Computed values

Q: What does DFT (r2SCAN) give for an O atom (bonded to 4 In at 2.12 to 2.45 Å) in amorphous multicomponent oxide with In, Ga and Zn cations in a mole ratio of 2:3:1 (pristine structure from quench run 2) (remark: such values missed their lab check; a learned potential made the glass)?
A: The oxygen-17 quadrupolar coupling C_Q is 2.92 MHz and the EFG asymmetry parameter η is 0.75.

Task: estimate the LAK on r²SCAN geometries result for an O atom (bonded to 1 In and 2 Ga; 2.83 Å from the defect) at an O vacancy holding two H (charge +2; as one H on metal and a hydroxyl; the missing O was bonded to 2 Ga and 1 Zn; nearest metals Ga at 1.8 Å, Ga at 1.9 Å, Zn at 2.5 Å, Zn at 3.9 Å and Ga at 3.9 Å) in amorphous-phase InGaZnO4 (remark: such values missed their lab check; a learned potential made the glass).
Answer: oxygen-17 quadrupolar coupling C_Q 6.02 MHz

Task: estimate the r²SCAN ΔSCF on r²SCAN+rVV10 geometries result for a surface Zr atom (bonded to 7 O; 1.5 Å below the adsorbate-free surface's top heavy atom) beside reacted benzotriazole (split into C6H4N3 (on Zr) and H (on O)) on hydroxylated monoclinic ZrO2(-111), with 4.5 bridging OH per nm² (coverage 0.75 per nm²) (remark: its lab check passed, but had no case like this; other products may be lower; less sure for a transition metal in a compound).
Answer: Zr 3d5/2 binding energy shift relative to the substrate peak -0.24 eV, initial-state term of ΔEB(Zr 3d5/2) relative to the substrate line -0.36 eV and final-state contribution to the Zr 3d5/2 core-level shift relative to the substrate peak 0.12 eV

Task: estimate the CCSD(T)//PBE0-D3(BJ) result for the gas-phase reaction SnCl3(NMe2) → SnCl3 + NMe2 (remark: not checked against measurements).
Answer: ΔH_diss(298 K) of the bond 256.0 kJ mol⁻¹

Task: estimate the HSE06+rVV10 on r²SCAN+rVV10 geometries result for single Mg adatom on a free-standing pristine 1T-HfS2 monolayer (remark: the same calculation in r2SCAN+rVV10 missed its lab check; may not be converged).
Answer: maximum binding energy over all sites, relative to the free atom (positive = bound) 1.19 eV and transition-state energy relative to the isolated atom, for passage through the sheet 2.82 eV

Task: estimate the transition-state theory on r²SCAN+rVV10 result for the reaction [C6H13S]* + Ru(tmm)(CO)3 → [C6H13S]Ru(tmm)(CO)2* + CO (Ru(tmm)(CO)3 = tricarbonyl(trimethylenemethane)ruthenium) at a full inhibitor layer of hexanethiol (bound by HexSH → C6H13S* + ½ H2; 5.6 per nm²), less one molecule per cell, on TiN (100), bare (at a gas pressure of 10 Pa, in a 1.78 nm² simulation cell) (remark: not checked against measurements; a higher saddle may lie on the way; an unconfirmed saddle; its electronic state is in doubt; other bonds change too; with estimated vibrations).
Answer: log₁₀ of the net reaction rate per surface site (s⁻¹) at 150 °C, side reactions ignored -31.0, log₁₀ of the net reaction rate per surface site (s⁻¹) at 250 °C, side reactions ignored -25.6 and log₁₀ of the net reaction rate per surface site (s⁻¹) at 350 °C, side reactions ignored -21.8

Task: estimate the DFT (r2SCAN) result for Ti on In's site at the antiphase boundary on (110) in InP (F-43m) (after sliding sideways from the ideal structure, charge +1) (remark: not checked against measurements; the reference site may not be converged).
Answer: ΔE_seg (site adjacent to the fault plane, nearest position, negative = segregation favored) 0.656 eV and E_seg at the most stable site near the fault, negative for binding -0.005 eV

Q: What does DFT-PBEsol give for Sb6/Mo(110) (putative global minimum, unreacted with the surface) (remark: the same calculation in r2SCAN+rVV10 missed its lab check; a larger cell may hold a lower, longer shape)?
A: The energy to remove one atom from the cluster as an isolated adatom is -0.08 eV.

Task: estimate the HSE06 (relaxed in HSE06) result for interstitial Cl in amorphous In-Ga-Zn oxide (In:Ga:Zn = 2:1:2) (at a site where it rests at charge -1 as a chloride ion, with Cl bonded to Zn at 2.42 Å, In at 2.62 Å, In at 2.72 Å, Zn at 2.84 Å, Fermi level at the conduction band minimum, against ½Cl2) (remark: a learned potential made the glass; not checked against measurements; one site in one model; the glass itself moved as HSE06 relaxed it).
Answer: defect formation energy E^f[X^q] for q = -1 -0.89 eV

Q: What does rev-vdW-DF2 give for an ordered monolayer of the alkene C4H8 (Si-H* + R-CH=CH2 → Si-CH2CH2R*, R = ethyl) on Si(111):H (1 H per topmost Si) (molecular coverage 3.13 nm⁻², 2 per periodic cell) (remark: this kind of calculation missed its lab check)?
A: The height of the monolayer's topmost atom above that of the uncoated surface, excluding hydrogen atoms is 4.9 Å.

Q: What does hybrid DFT (HSE06) give for aluminum-site antimony in alpha-aluminium oxide (charge -3, spin 1/2, about C1 symmetry, nucleus: Al with 6 O at 1.86 to 2.06 Å, 2.75 Å from the atom with the most spin) (remark: this charge is never the stable one; the isotropic part lacks core polarization)?
A: The aluminum-27 A-tensor principal value closest to zero is 88.6 MHz, the principal ²⁷Al hyperfine coupling of second-largest magnitude is 89.1 MHz and the largest-magnitude principal component of A(²⁷Al) is 114 MHz.

Q: What does HSE06 on r²SCAN geometries give for an In atom (bonded to 6 O at 2.09 to 2.51 Å) in non-crystalline In-Zn oxide of metal composition In:Zn = 2:1 (pristine structure from quench run 1) (remark: such values missed their lab check, which had only other elements; a learned potential made the glass)?
A: The C_Q(¹¹⁵In) is 262 MHz.